crystal, space group, system, functional, theoretical smallest direct gap [eV], expt.
ordered In0.5Ga0.5P, "Pmn2_1, #31", -, HSE06@PBE, 1.837, "In0.5Ga0.5P (alloy, F-43m): band gap = 1.98 eV"
Al2GaAs3 (11-20), "P3m1, #156", 4.0 Å film, r2SCAN+D4, 2.277, -
HfSiC2 (11-20), "R3m, #160", 9.8 Å film, DFT-LDA, 0.901, -
MgGaInO4, "R3m, #160", -, GGA-PBE, 2.263, -
Na2KSbS4 (001), "I-42m, #121", 3.9 Å film, HSE06@PBE, 3.621, -
BiSbSeTe2, P2/m, -, HSE03, 0.346, -
LiSbTe2 (11-20), "P-3m1, #164", 8.5 Å film, GGA-PBEsol, 0.640, -
AlTaO4 (aluminium tantalate), "C2/m, #12", "(001) slab, 6.2 Å film", PBE0@PBE, 7.016, -